We ran HSEsol on the (100) surface of Ti2In5 (P4/mbm) (14.9 Å film) and found that its electron work function is 3.97 eV.
When the (100) SrCrNiP₂ surface (I4̄m2, #119) (3.8 Å thin film) is calculated with LDA, the electron work function is 4.26 eV.
We ran PBEsol on the (010) Pd₄BiAs₃ surface (Imm2, #44) (12.0 Å thin film) and found that its electron work function is 4.98 eV.
When the (010) Mo₃Ag surface (Cmmm, #65) (8.7 Å thin film) is calculated with HSE06, the electron work function is 4.47 eV.
When the (010) Co₇Ga₃ surface (C2/m, #12) (4.0 Å thin film) is calculated with r2SCAN, the electron work function is 4.64 eV.
When the (100) Au₂Ag₃ surface (Fdd2, #43) (9.7 Å thin film) is calculated with MS-PBEl, the electron work function is 4.64 eV.
When the (110) surface of Zr2CoNiSb2 (I-42d) (4.3 Å film) is calculated with r2SCAN, the electron work function is 3.86 eV.
When the (110) RhCu₄Al₅ surface (P4/m, #83) (18.6 Å thin film) is calculated with HISS, the electron work function is 4.21 eV.
When the (001) surface of AgZn4 (C2/m) (11.6 Å film) is calculated with LDA, the electron work function is 4.04 eV.
We ran vdW-DF3-opt2 on a (111)-oriented slab of IrRh₃ (~11 Å thick) and found that its electron work function is 5.56 eV.
We ran PBEsol on the (110) NbRh₂Al surface (P4/mmm, #123) (6.1 Å thin film) and found that its electron work function is 4.61 eV.
When the (010) surface of Zr2NiCu (P21/m) (8.3 Å film) is calculated with PBEsol, the electron work function is 3.92 eV.
When the (100) Mn₂Hg₅ surface (P4/mbm, #127) (9.7 Å thin film) is calculated with HSEsol, the electron work function is 4.10 eV.
We ran LDA on a neutral Sb-on-Te antisite (3-fold site) in a sheet of Bi2Sb2Se3Te3 (20-atom cell) (remark: doubtful) and found that its electron work function is 5.29 eV.
We ran HSE06 on the (110) Ag₂Cu₃Al₈ surface (Cmmm, #65) (6.8 Å thin film) and found that its electron work function is 4.43 eV.
When the (11-20) surface of Hf6CN2 (P-31m) (11.1 Å film) is calculated with r2SCAN, the electron work function is 3.36 eV.